Ni2Ca3Si4O14 (space group C2/c, #15) / r2SCAN+U / me* (DOS) 7.9 m_e / NC (300 K) 5.6e+20 per cm³ / spacing of the two lowest conduction bands in the spin channel of the CBM 0.00 eV / energy distance to the bottom of the conduction band of opposite spin 1.58 eV / effective hole mass 12 m_e / hole DOS effective mass 9.4 m_e
YInSeS (space group R3m) / r2SCAN+rVV10 / me* (DOS) 2.2 m_e / NC (300 K) 8.2e+19 per cm³ / energy separation to the next conduction band 0.53 eV / effective hole mass 0.34 m_e / hole DOS effective mass 0.39 m_e / 300 K effective density of valence-band states NV 6.1e+18 per cm³